Compound & Symmetry & Functional & Result \\
\hline
La2NiAu intermetallic & Amm2 & r2SCAN meta-GGA & magnetization M 0.00 μ_B/atom \\
Pb2FeVO6 (lead iron vanadium oxide) & Amm2 & r²SCAN+U & calculated E_gap 1.85 eV \\